DFT results

According to transition-state theory on rev-vdW-DF2//r²SCAN+rVV10, bis(ethylbenzene)molybdenum adsorbed on a full inhibitor layer of butanal (bound by butanal → C4H7O* + ½ H2; 4.0 per nm²) on bare W(110) (1.48 nm² cell, gas at 10 Pa) (remark: not checked against measurements; with estimated vibrations) has a log10 of the fractional coverage of physisorbed or chemisorbed intact molecules in equilibrium with the gas at 250 °C, not counting reactions of -9.0.
At the transition-state theory on optB88-vdW//r²SCAN+rVV10 level, tetrakis(dimethylamido)hafnium adsorbed on a full inhibitor layer of methanethiol (bound by MeSH → CH3S* + ½ H2; 6.3 per nm²) on bare Ru(0001) (1.57 nm² cell, gas at 10 Pa) (remark: not checked against measurements; with estimated vibrations) shows a log10 of the fractional coverage of physisorbed or chemisorbed intact molecules in equilibrium with the gas at 250 °C, not counting reactions of -7.8.
At the transition-state theory on optB88-vdW//r²SCAN+rVV10 level, MoCl5 adsorbed on a full inhibitor layer of ethanol (bound by EtOH + OH* → C2H5O* + H2O; 4.7 per nm²), less one molecule per cell, on amorphous Ta2O5 with 4.7 OH per nm² (1.27 nm² cell, gas at 10 Pa) (remark: not checked against measurements; it binds more strongly between the inhibitors; one patch of a glass that a learned potential made; rates may be too high at low temperature; the slab has a lower form; with estimated vibrations) shows a log10 of the fractional coverage of physisorbed or chemisorbed intact molecules in equilibrium with the gas at 400 °C, not counting reactions of -4.9.
According to transition-state theory on ωB97M-V//r²SCAN+rVV10, HCOOH adsorbed on a-SiO2 slab with 4.1 surface OH per nm² (1.45 nm² slab cell, gas phase at 10 Pa) (remark: not checked against measurements; one patch of a glass that a learned potential made; the slab has a lower form) has a log10 of the fractional coverage of physisorbed or chemisorbed intact molecules in equilibrium with the gas at 250 °C, not counting reactions of -5.5.
According to transition-state theory on optB88-vdW//r²SCAN+rVV10, bis(ethylcyclopentadienyl)ruthenium adsorbed on a full inhibitor layer of pyrrole (bound by pyrrole → C4H4N* + ½ H2; 3.9 per nm²) on clean TiN(100) surface (1.78 nm² slab cell, gas phase at 10 Pa) (remark: not checked against measurements; the inhibitors move aside, over an unknown barrier; with estimated vibrations) has a log10 of the fractional coverage of physisorbed or chemisorbed intact molecules in equilibrium with the gas at 250 °C, not counting reactions of -7.8.
According to transition-state theory on optB88-vdW//r²SCAN+rVV10, HfI4 adsorbed on a full inhibitor layer of aniline (bound by aniline + OH* → C6H6N* + H2O; 4.2 per nm²), less one molecule per cell, on a-HfO2 slab with 6.7 surface OH per nm² (1.19 nm² slab cell, gas phase at 10 Pa) (remark: not checked against measurements; one patch of a glass that a learned potential made; with estimated vibrations) has a log10 of the fractional coverage of physisorbed or chemisorbed intact molecules in equilibrium with the gas at 250 °C, not counting reactions of -6.5.
At the transition-state theory on optB88-vdW//r²SCAN+rVV10 level, trimethylaluminium adsorbed on a full inhibitor layer of acetic acid (bound by AcOH + OH* → C2H3O2* + H2O; 5.4 per nm²) on a-Al2O3 slab with 7.2 surface OH per nm² (1.11 nm² slab cell, gas phase at 10 Pa) (remark: not checked against measurements; one patch of a glass that a learned potential made; the reference layer relaxed to a lower form; the slab has a lower form; with estimated vibrations) shows a log10 of the fractional coverage of physisorbed or chemisorbed intact molecules in equilibrium with the gas at 250 °C, not counting reactions of -2.3.
At the transition-state theory on r²SCAN+rVV10 level, Mo(CO)6 adsorbed on β-Si3N4(0001) with 6.0 Cl and 6.0 NH per nm² (1.50 nm² cell, gas at 10 Pa) (remark: not checked against measurements) shows a log10 of the fractional coverage of physisorbed or chemisorbed intact molecules in equilibrium with the gas at 250 °C, not counting reactions of -9.8.